Calculated properties

Mg4SeTe3 (P-4m2), P substituting for Se, 1 in 4 / HSE06@PBE / calculated widest gap in the density of states around E_F 1.954 eV / calculated ε(lowest unoccupied) − ε(highest occupied) 0.956 eV / total spin moment m_s of the cell 1 μB / maximum local spin moment 0.198 μB
cubic NbRu2Al (Fm-3m, No. 225), neutral vacancy on the aluminum sublattice (V_Al), 32 atoms per supercell / PBE / electronic density of states near the Fermi level (within about 0.4 eV) 0.367 states/eV per atom
hexagonal InTe (indium(II) telluride) (P6_3/mmc, No. 194), 2D sheet, thickness of 3 layers / r2SCAN+D3(BJ) / average nearest-neighbour interatomic distance 2.813 Å / separation of the outermost nuclei along the surface normal 23.48 Å / mean layer spacing 8.969 Å
tetragonal Si2GeC (P-4m2, No. 115) / GFN1-xTB (tight binding) / volume per atom 16.3 Å³/atom
alpha-quartz GeO2 (P3221), (0001) surface, 9.6 Å film / LDA / valence band maximum below the vacuum level 8.58 eV
orthorhombic Ca2AgZn (Amm2, No. 38), (010) face, 8.1 Å thick / PET-MAD-S 1.6 (machine-learned potential) / surface energy per unit area 0.73 J m-2
tetragonal FeCo2Ni (P4/mmm, No. 123) / PBEsol / incompressibility 232 GPa
InGaSe2, neutral Ga vacancy in a sheet, 32-atom cell, from the pure elements / TPSS (remark: doubtful: it includes the strain energy of another functional's geometry) / E_form 2.19 eV
rhombohedral ordered AlP0.5As0.5 (R3m, No. 160), (11-20) face, 6.0 Å thick / PBEsol / calculated E_g (direct) 0.302 eV
hexagonal KSnAs (P6_3mc, No. 186), neutral lithium interstitial defect (Li_i), 24 atoms per supercell, pure elements as reference / PBEsol+D3(BJ) (remark: doubtful: it includes the strain energy of another functional's geometry) / E_form 0.18 eV
Se (P3121), Br substituting for Se, 1 in 27 / PBE+D3(BJ) / substitution energy E_sub 0.47 eV
monoclinic SnGe10Si (Pm, No. 6), neutral vacancy on the germanium sublattice (V_Ge) (site 10 of 10), 24 atoms per supercell / r²SCAN / electronic density of states near the Fermi level (within about 0.4 eV) 0.195 states/eV per atom
nevskite (bismuth monoselenide) (P-3m1, No. 164), neutral hydrogen interstitial defect (H_i), bismuth-rich, 36 atoms/cell / PET-MAD-S 1.6 (machine-learned potential) (remark: doubtful: it includes the strain energy of another functional's geometry) / E_form 1.19 eV
monoclinic ordered Ge0.75Si0.25O2 (C2, No. 5), substitutional antimony on the germanium site (Sb_Ge) (site 2 of 2), site fraction 1/6 / PET-OMat-S (machine-learned potential) / substitution energy E_sub 2.18 eV
2H-barium manganese trioxide (P6_3/mmc, No. 194), (11-20) face, 8.6 Å thick / PBE (remark: not the ground state) / average nearest-neighbour interatomic distance 2.056 Å / film thickness (nucleus to nucleus) 8.112 Å / closest atom–atom distance 1.843 Å
MoCoNiCu (I-4m2), (100) surface, 5.4 Å film / PBE / E_vac − E_F 4.63 eV
monoclinic Hf2ZrS2Se2Te2 (C2, No. 5) / r2SCAN+D3(BJ) / ΔE_f -1.47 eV atom⁻¹
tetragonal ordered In0.2Ga0.8As (I-4, No. 82) / HSE06 / calculated E_gap 1.07 eV [observed: In0.2Ga0.8As (alloy, F-43m): band gap = 1.13 eV (film, 300 K, direct, epitaxial single crystal on (100) GaAs, n = 1e17 to 1e18 cm-3, electroreflectance)]
rhombohedral InS (indium(II) sulfide) (R3m, No. 160), 2D sheet, layer count 1 / revPBE+D3(BJ) / electron affinity (EA) 4.57 eV
BeCd2SSe2 (Imm2) / PET-OMat-S (machine-learned potential) / ΔE_f -0.65 eV atom⁻¹
AlBN2, substitutional germanium on the boron site (Ge_B) in a sheet, site fraction 1/8 / LDA / substitution energy E_sub 3.37 eV
wurtzite InP (P63mc), neutral In vacancy, 36-atom cell / BLYP (remark: doubtful: the moment doesn't fit the electron count, so bands are partly filled on this k-mesh) / total spin moment m_s of the cell 1.5 μB / maximum local spin moment 0.473 μB
InGa2As3 (Imm2), (010) surface, 12.5 Å film / r²SCAN / electron affinity (EA) 4.11 eV
MgTe (magnesium telluride), (10-10)-cut slab, about 7 Å thick, with sulfur in place of the outermost tellurium / PBE / calculated E_gap 1.42 eV